## Zn2SnO4 [P4_122, no. 91], potassium replacing zinc, Wyckoff position 4c, coordinated by 4 O at an average distance of 1.99 Å
r2SCAN with HSE06 band edges results
remark: a further charge may be stable; this method missed its lab check
highest stable charge: 0.00 e
lowest stable charge: -1 e

## zinc-blende AlP [F-43m], Ca on Al's site
r2SCAN with HSE06 band edges results
remark: this method missed its lab check
highest stable charge: 1 e
lowest stable charge: -1 e

## ordered GeSe0.75S0.25 [#2], H_{Se}, atomically ordered alloy, substitution at the 2i Wyckoff site, 3 neighbouring Ge atoms, average site–Ge distance 2.57 Å
DFT-HSE06 results
remark: this method missed its lab check
highest stable charge: 1 e
lowest stable charge: -1 e

## ordered ZnSe0.25S0.75 [#215], Al_{i}, atomically ordered alloy
DD-RSH-CAM results
remark: a lower state may be missing; this method missed its lab check
highest stable charge: 3 e
lowest stable charge: -1 e

## ordered In0.5Al0.5P [#115], Ti_{In}
r2SCAN with HSE06 band edges results
remark: this method missed its lab check
highest stable charge: 1 e
lowest stable charge: -1 e

## ferroelectric LiTaO3 [R3c], Au on Ta's site
DD-RSH-CAM results
remark: the carriers may be the host's own; a charge may not be stable; a further charge may be stable
highest stable charge: 4 e

## Si2CN4 [Aea2], Pd on Si's site
r2SCAN with HSE06 band edges results
remark: a further charge may be stable
highest stable charge: 1 e

## zinc-blende InSb [F-43m], Bi on In's site
DD-RSH-CAM results
remark: a further charge may be stable; a lower state may be missing; this method missed its lab check
highest stable charge: 1 e

## rhombohedral TiBaO3 [#160], Au_{i}
r2SCAN with HSE06 band edges results
remark: a lower state may be missing; a further charge may be stable
highest stable charge: 3 e
lowest stable charge: 1 e

## rhombohedral Sb2Te3, Co_{i}
DFT-HSE06 results
remark: a lower state may be missing; a further charge may be stable; this method missed its lab check
highest stable charge: 1 e
lowest stable charge: 0.00 e

## ordered Ga0.25Al0.75P [#215], Ag_{Al}, atomically ordered alloy
DFT-HSE06 results
highest stable charge: 1 e
lowest stable charge: -2 e

## ordered AlSb0.125As0.875 [#216], K_{i}, atomically ordered alloy
r2SCAN with HSE06 band edges results
remark: a lower state may be missing
highest stable charge: 1 e
lowest stable charge: 0.00 e

## Al4Sb3As [P-43m], interstitial Mg, an ordered alloy
DFT-HSE06 results
remark: a further charge may be stable; a lower state may be missing; this method missed its lab check
highest stable charge: 2 e

## rhombohedral Bi2Te3, Si_{Te}, site 6c, coordination 3 Bi + 2 Te, d_mean = 3.36 Å
DD-RSH-CAM results
remark: a further charge may be stable; a charge may not be stable; this method missed its lab check
highest stable charge: 4 e

## cubic Dy2O3, Pd_{i}
DD-RSH-CAM results
remark: a further charge may be stable; a lower state may be missing; this method missed its lab check
highest stable charge: 4 e
lowest stable charge: -2 e

## ordered In0.25Al0.75As [#215], La_{In}, atomically ordered alloy
r2SCAN with HSE06 band edges results
remark: a charge may not be stable
highest stable charge: 1 e
lowest stable charge: 0.00 e

## trigonal YOF, Sr_{Y}
r2SCAN with HSE06 band edges results
remark: a further charge may be stable; this method missed its lab check
highest stable charge: 1 e
lowest stable charge: -1 e

## zincblende GaP, Au_{Ga}
DFT-HSE06 results
remark: a further charge may be stable
highest stable charge: 0.00 e
lowest stable charge: -2 e

## C-type La2O3, Mg_{La}, Wyckoff 8a site, 6-fold coordinated by O, mean neighbour distance 2.45 Å
DFT-HSE06 results
remark: a further charge may be stable; not checked against measurements
highest stable charge: 2 e
lowest stable charge: -1 e

## ordered Hf0.5Zr0.5O2 [#4], Cr_{i}, atomically ordered alloy
DD-RSH-CAM results
remark: a lower state may be missing; a further charge may be stable; this method missed its lab check
highest stable charge: 5 e
lowest stable charge: -2 e

## zinc-blende ZnSe [F-43m], B on Se's site
DFT-HSE06 results
remark: a further charge may be stable
highest stable charge: 3 e

## cubic ZnS, Cu_{i}
r2SCAN with HSE06 band edges results
remark: a lower state may be missing; a charge may not be stable; a further charge may be stable
highest stable charge: 1 e
lowest stable charge: -1 e

## ordered Ga0.5Al0.5Sb [#115], Cu_{i}, atomically ordered alloy
r2SCAN+rVV10 with HSE06 band edges results
remark: a lower state may be missing
highest stable charge: 1 e
lowest stable charge: 0.00 e

## ordered Mg0.5Zn0.5Se [#115], N_{Se}, atomically ordered alloy
DD-RSH-CAM results
remark: a lower state may be missing; a further charge may be stable; this method missed its lab check
highest stable charge: 3 e
lowest stable charge: -1 e

## YAG (Al5Y3O12), Li_{Al}, Wyckoff position 24d, coordinated by 4 O at an average distance of 1.77 Å
DFT-HSE06 results
remark: a further charge may be stable
highest stable charge: 3 e
lowest stable charge: -2 e

## rutile GeO2 [P42/mnm], Pd on Ge's site
DFT-HSE06 results
highest stable charge: 0.00 e
lowest stable charge: -1 e

## luzonite-type Ga0.75Al0.25As, Si_{i}, atomically ordered alloy
r2SCAN with HSE06 band edges results
remark: a charge may not be stable; a lower state may be missing; the guest may have taken a host atom's site; a further charge may be stable
highest stable charge: 4 e

## ordered Mg0.25Zn0.75Se [#215], Al_{i}, atomically ordered alloy
DFT-HSE06 results
remark: a lower state may be missing; this method missed its lab check
highest stable charge: 3 e
lowest stable charge: 0.00 e

## normal spinel Al2MgO4, Ca_{Al}
DFT-HSE06 results
remark: a lower state may be missing; a further charge may be stable; not checked against measurements
highest stable charge: 1 e
lowest stable charge: -1 e

## ordered In0.25Al0.75P [#215], Ti_{i}, atomically ordered alloy
r2SCAN with HSE06 band edges results
remark: a lower state may be missing; a charge may not be stable; a further charge may be stable
highest stable charge: 4 e
lowest stable charge: -1 e

## ZrPbO3 [#55], substitutional vanadium impurity at the Pb site, 4h site, CN = 8 (O), d_avg = 2.73 Å
DFT-HSE06 results
remark: a further charge may be stable; this method missed its lab check
highest stable charge: 3 e
lowest stable charge: -2 e

## ordered Mg0.75Cd0.25Te [#215], Ta_{Cd}, atomically ordered alloy
DD-RSH-CAM results
remark: a charge may not be stable
highest stable charge: 3 e